Ti3Si5C8 in R3m, no. 160
functional: DFT-LDA
remark: doubtful: it includes the strain energy of another functional's geometry
E_form: -0.1 eV atom⁻¹

(010)-oriented AgBi2Se3Cl surface in P2_1/m, no. 11, 4.1 Å thin film
functional: HISS
ionization energy: 6.2 eV

Zr2Br3Cl3 in P-62m, no. 189, S_Br, on 1 of 9 sublattice sites
functional: HSE06+D3(BJ)
calculated largest eigenvalue gap in the neighborhood of the Fermi level: 0.777 eV
calculated electronic gap between occupied and empty levels: 0.000 eV

(11-20)-oriented SrIn2N2 surface in P6_3/mmc, no. 194, 5.2 Å thin film
functional: PET-MAD-S 1.6+D3(BJ) (machine-learned potential)
specific surface energy: 1.4 J/m2